First-principles data

Within PBE0-D3(BJ)/SMD//B3LYP-D4, the aqueous cleavage of the Si-O bond of SiF3-OSi(OH)3 (a cluster model of SiO2) by OH⁻ with N(CH3)4⁺ (3 further explicit waters, etchant at 1 mol/L, its parts already together, associative path) (remark: this method missed its lab check) is found to have an activation free energy at 25 °C (largest rise from the reactants or any earlier minimum) of 67.5 kJ/mol and a log10 of the pseudo-first-order Eyring rate constant per bond in s⁻¹ at 25 °C and 1 mol/L preassociated etchant of 1.0.

A germanium-on-antimony substitution in zinc blende gallium antimonide (#216) (1E20 defects/cc, defect charge -1, free-carrier scattering off) was studied in PBEsol (partly with r²SCAN force constants) + T-matrix and Boltzmann transport (remark: the same calculation in r2SCAN missed its lab check on dopants that give free carriers; the host's gap nearly or wholly closes in this functional), where its phonon thermal conductivity at 300 K with the defect's mass mismatch but unchanged force constants equals 26.9 W m-1 K-1.

Within ωB97M-V//ωB97X-D3(BJ) (ωB97X-V for some structures), the metathesis reaction WCl6 + Zn(C2H5)2 → W(C2H5)Cl5 + Zn(C2H5)Cl in the gas phase is found to have an Eckart tunneling coefficient of the highest-lying transition state at 100 °C of 1, an Eckart tunneling coefficient of the highest-lying transition state at 200 °C of 1, an Eckart tunneling coefficient of the highest-lying transition state at 300 °C of 1 and an Eckart tunneling coefficient of the highest-lying transition state at 400 °C of 1.

Within transition-state theory on r²SCAN+rVV10, the reaction Ge-H* + SiH4 → Ge-SiH3* + H2 on H/Ge(100)-(2×1) at one H per dimer atom (at a gas pressure of 10 Pa, in a 1.28 nm² simulation cell) (remark: this method missed its lab check on sticking probabilities; other bonds change too) is found to have a log10(r_net / s⁻¹) per site at 150 °C, competing reactions neglected of -17.6, a log10(r_net / s⁻¹) per site at 250 °C, competing reactions neglected of -13.8, a log10(r_net / s⁻¹) per site at 350 °C, competing reactions neglected of -11.1 and a log10(r_net / s⁻¹) per site at 450 °C, competing reactions neglected of -9.2.

the gas-phase dissociation SOF3 → SF3 + O was studied in ωB97M-V//ωB97X-D3(BJ) (remark: not checked against measurements), where its BDE at 0 K equals 3.97 eV.

The reaction MoOF5* + H2 → MoHOF4* + HF on amorphous Al2O3 with 7.2 OH per nm², carrying the product of MoF6 → MoF5* + F* (with one of the surface's O pulled off it and onto the Mo in the product's settled form, so that the unit has no bond to the surface) (at a gas pressure of 10 Pa, in a 1.11 nm² simulation cell) was studied in transition-state theory on ωB97M-V//r²SCAN+rVV10 (remark: not checked against measurements; one patch of a glass that a learned potential made; the precursor's own reaction is doubtful; the slab has a lower form), where its log10(r_net / s⁻¹) per site at 150 °C, competing reactions neglected equals -17.6, its log10(r_net / s⁻¹) per site at 250 °C, competing reactions neglected equals -13.8, its log10(r_net / s⁻¹) per site at 350 °C, competing reactions neglected equals -11.2 and its log10(r_net / s⁻¹) per site at 450 °C, competing reactions neglected equals -9.3.

gaseous H2 (name: hydrogen) was studied in ωB97M-V//ωB97X-D3(BJ), where its H(1s) character of the hole left by vertical ionisation equals 98 % and its r_rms (ionized orbital, vertical ionization) equals 0.9 Å.

The reaction O-H* + Ru(EtCp)(NC4H4) → O-Ru(EtCp)* + pyrrole (Ru(EtCp)(NC4H4) = (ethylcyclopentadienyl)(pyrrolyl)ruthenium) on O-terminated TiN(111) with 1 ML O on the sites of the next N layer and H on 1/3 of the O atoms (at a gas pressure of 10 Pa, in a 0.93 nm² simulation cell) was studied in transition-state theory on optB88-vdW//r²SCAN+rVV10 (remark: r2SCAN+rVV10 missed its lab check on sticking probabilities; a higher saddle may lie on the way; an unconfirmed saddle), where its Arrhenius parameter E_a for the rate constant from the adsorbed state at 250 °C equals 1.46 eV, its log10 of the forward rate constant from the adsorbed state (s⁻¹) at 250 °C equals -0.5 and its log10 of the reaction probability at 250 °C equals -5.7.